{"compound": "F occupying the oxygen site in amorphous 3:1:1 In-Ga-Zn oxide", "system": "site-averaged", "method": "DD-PBE0", "remark": "a learned potential made the glass; not checked against measurements; some sites trap no further electrons; some of its traps are shallow in r2SCAN, and may ionise in a larger cell", "(+/-) charge transition level below the CBM [eV]": -0.74}
{"compound": "oxygen vacancy point defect in non-crystalline InGaZnO₄", "system": "model 6 (168 atoms/cell)", "method": "HSE06 (relaxed in HSE06)", "remark": "a learned potential made the glass; not checked against measurements; the RPA puts such levels lower in energy", "(+2/0) charge transition level below the conduction band minimum, between the most stable site of each charge state [eV]": -0.23}
{"compound": "peroxide O-O bond arising from self-trapping of holes (net charge +2) in amorphous In-Ga-Zn-O with [In]:[Ga]:[Zn] = 3:2:1", "system": "mean of sites at the valence band edge", "method": "DD-PBE0", "remark": "a learned potential made the glass; not checked against measurements, and a related check on crystals missed", "(2+/0) charge transition level below the CBM [eV]": 1.92, "(2+/0) charge transition level above the VBM [eV]": 1.38}
{"compound": "N on O's site in amorphous In-Zn oxide (In:Zn = 5:1)", "system": "at an O site originally bonded to Zn at 1.90 Å, In at 2.09 Å, In at 2.22 Å", "method": "DFT-r2SCAN", "remark": "a learned potential made the glass; not checked against measurements, and a related check on crystals missed; the RPA puts such levels lower in energy; one site in one model; in a larger cell the conduction band may take its electrons", "(+/-) charge transition level below the CBM [eV]": -0.45}
{"compound": "interstitial molecular O₂ in amorphous In-Ga-Zn-O with In:Ga:Zn of 4:1:1", "system": "site beside a cavity, triplet O₂ when q = 0, no metal–O bond at either end", "method": "DD-PBE0", "remark": "a learned potential made the glass; not checked against measurements, and a related check on crystals missed; one site in one model", "(0/2-) charge transition level below the CBM [eV]": 1.10, "(0/-) charge transition level below the CBM [eV]": 1.09, "(-/2-) charge transition level below the CBM [eV]": 1.11}
{"compound": "N on O's site in amorphous In2O3", "system": "at an O site originally bonded to In at 2.15 Å, In at 2.17 Å, In at 2.20 Å, In at 2.33 Å", "method": "DFT-r2SCAN", "remark": "a learned potential made the glass; not checked against measurements, and a related check on crystals missed; the RPA puts such levels lower in energy; one site in one model", "(+/-) charge transition level below the CBM [eV]": 0.41}
{"compound": "amorphous indium gallium oxide (In:Ga = 3:1 in atomic ratio) with interstitial oxygen", "system": "at a site where it rests at charge 0 as a peroxide ion, with O bonded to In at 2.18 Å, In at 2.20 Å, In at 2.37 Å, and O bonded to Ga at 2.14 Å, In at 2.19 Å", "method": "DD-PBE0", "remark": "a learned potential made the glass; not checked against measurements, and a related check on crystals missed; a single hole may be bound too weakly; one site in one model", "(0/-) charge transition level below the CBM [eV]": 0.02, "(-/2-) charge transition level below the CBM [eV]": 1.60, "(0/-) charge transition level above the VBM [eV]": 3.00, "(-/2-) charge transition level above the VBM [eV]": 1.42}
{"compound": "V_O in amorphous In-Ga-Zn-O (In:Ga:Zn = 1:3:2 at. ratio)", "system": "6-site average, 2 Ga + 1 Zn around O", "method": "DFT-HSE06", "remark": "a learned potential made the glass; not checked against measurements; the RPA puts such levels lower in energy", "(2+/0) charge transition level below the CBM [eV]": 0.56, "E_CBM − E(+2/0) with both charge states at the same site [eV]": 0.76}